First-principles data

GW (G0W0 from r²SCAN) run on AlLiGeSe4 (I-4, no. 82), start: r²SCAN finished: theoretical bandgap = 3.4 eV
r2SCAN run on RbAgCuVTe4 (Ama2), neutral Ag vacancy, Ag-rich finished: ΔEf = 0.7 eV
r²SCAN+rVV10, Reuss's bound at 300 K run on TiTlLi2CsO4 (Ima2, no. 46) finished: bulk modulus in the Reuss approximation at T = 300 K from the r2SCAN meta-GGA = 40.7 GPa
the study of doping limits (r²SCAN, against HSE06's band edges) run on GeSi3 (R-3m) finished: Fermi-level limit for hole doping, measured upward from the top of the valence band = -1.53 eV, upper limit of the Fermi level under n-type doping, measured down from the CBM = -1.20 eV
r2SCAN run on Y8Zr4Co5Al (Immm) finished: ΔHf = -0.1 eV atom⁻¹
r2SCAN run on AuKCsTeCl (Cmc2_1, no. 36) finished: ΔHf = -1.4 eV atom⁻¹
r2SCAN run on Au12V36C25 (C2/m, no. 12) finished: theoretical bandgap = 0.0 eV
r2SCAN run on In2C3N6 (P6_3/mcm, no. 193) finished: ΔHf = 0.0 eV atom⁻¹
r2SCAN run on Al9Th6CsSi7As2 (P-6m2, no. 187) finished: volumetric mass density = 6.22 g/cm³, ΔE vs. competing phases = 39 meV atom⁻¹, cohesion energy = 4.82 eV atom⁻¹, total DOS at the Fermi energy = 0.59 per eV per atom
r²SCANh run on In15GeIrSi7O40 (P1, no. 1) finished: theoretical bandgap = 1.8 eV
r2SCAN run on zinc aluminate spinel finished: elastic shear modulus = 110 GPa, E-modulus = 282 GPa; vs experimental value: shear modulus 95.1 GPa (gahnite, Voigt-Reuss-Hill average, Brillouin scattering), Young's modulus 242 GPa (spinel, ceramic, fully dense)
the study of a molecule's splitting in DFT (r²SCAN, on a path from the gas that only a learned potential relaxed) run on (211)-oriented Re3GeAs6 surface (I4/mmm, no. 139) (remark: on (211)) finished: r2SCAN E_act for surface dissociation of H2 (gas-phase initial state) = 0 eV
r2SCAN run on Sc3NbC3 (Pm-3m) finished: volume = 14 A^3/atom
r2SCAN run on MgSc4HfN6 (C2/m), neutral N vacancy finished: vacancy-induced change in total magnetic moment = 0.00 Bohr magnetons
HSE06+D3 run on HgBiF8 (P-1, no. 2) finished: net magnetic moment μ = 0.0 μB per atom
r²SCAN, against HSE06's band edges run on Al3CdSb3Se (R3m, no. 160), H_i center finished: donor transition level below the conduction band minimum = 0.45 eV, acceptor charge transition level referenced to the VBM = 0.27 eV, distance of the deepest charge transition level from the closer band edge = 0.27 eV, formation energy of H_i⁺ at the VBM = 1.21 eV
r2SCAN run on Al8Os8Ru8Ti6CsAs2 (P4/mmm, no. 123) finished: ΔHf = -0.6 eV atom⁻¹
r²SCANh run on dicesium chromate (Pnma, no. 62) finished: net magnetic moment μ = 0.0 μB per atom
HSE06 run on ScBe3N3 (R-3, no. 148) finished: theoretical bandgap = 3.2 eV
r2SCAN run on La4O10 (C2/m, no. 12) finished: ΔHf = -2.6 eV atom⁻¹
r2SCAN run on ZnTiO3 (Imma), (100) surface finished: r2SCAN energy change on adsorption of H2O without dissociation = -1.05 eV
r2SCAN run on (100)-oriented ThAl8CdCu6O24 surface (Pm-3, no. 200) (remark: may be polar) finished: surface formation energy = 1.7 J/m^2
r2SCAN run on NbGaAl2 (I4/mmm) finished: volumetric mass density = 5.70 g/cm³, ΔE vs. competing phases = -12 meV atom⁻¹, cohesion energy = 4.58 eV atom⁻¹, total DOS at the Fermi energy = 0.09 per eV per atom
HSEsol run on ordered AgInTe0.0625SeS0.9375 (P1, no. 1) finished: net magnetic moment μ = 0.0 μB per atom
r2SCAN run on PtZrGe (Pnma, no. 62) finished: bulk modulus B0 = 182 GPa
r²SCAN+U run on NiMgO2 (R-3m, no. 166) finished: ΔHf = -2.1 eV atom⁻¹
r2SCAN run on IrRu3 (R-3m, no. 166) finished: bulk modulus B0 = 352 GPa
r²SCAN+rVV10 run on In4PdRh3 (I4/mmm, no. 139) finished: ΔHf = -0.5 eV atom⁻¹
PBEsol run on GaMgAsSe (Pmn2_1, no. 31) finished: elastic shear modulus = 24 GPa, E-modulus = 63 GPa
r²SCAN+rVV10 run on aluminium antimonate (I4_1md, no. 109) finished: volumetric mass density = 5.80 g/cm³, ΔE vs. competing phases = -110 meV atom⁻¹, cohesion energy = 5.37 eV atom⁻¹
r2SCAN run on Ni2CoSc2Si (Amm2, no. 38) finished: net magnetic moment μ = 0.0 μB per atom
r2SCAN run on LuSiO3 (P4_12_12, no. 92) finished: net magnetic moment μ = 0.0 μB per atom